First-principles data

G0W0 from r2SCAN, before the exciton run on BaHfN2 (P4/nmm) finished: calculated G0W0 band gap without excitonic effects = 2.47 eV
DFT-r2SCAN run on Ga₁₁Si₃₆BC₃₆N₁₂ (Cm) finished: heat of formation = -0.39 eV per atom
HSE06 with spin-orbit coupling where it matters, at 300 K run on BaNb₂O₆ (Pbam) finished: density of states effective mass for electrons m_de with the HSE06 hybrid functional = 1.66 m_0
r2SCAN+rVV10 run on fcc La, no spin finished: ρ = 6.48 g cm⁻³, cohesive energy E_c = 4.22 eV per atom, total density of states (TDOS) at E_F = 1.868 per eV per atom; vs lab value: La (P63/mmc): cohesive energy = 431 kJ/mol (heat of atomisation); La (ccp, Fm-3m): density = 6.19 g/cm³ (298 K)